Within r2SCAN, Ba2La2Nd2Mg3HfTa2O18 [P21/c] is found to have a formation energy of -3.44 eV per atom.
Measurements on SrO (Fm-3m) find a formation enthalpy of -592 kJ/mol (298 K). SrO [P63/mmc] was studied in r²SCAN+rVV10, where its formation energy equals -3.00 eV per atom.
Within r²SCAN+U, Ag1 Cu2 O12 Sr2 V3 [#15] is found to have a formation energy of -2.19 eV per atom.
Within r2SCAN, Ga3 Ir2 [#116] is found to have a formation energy of -0.42 eV per atom.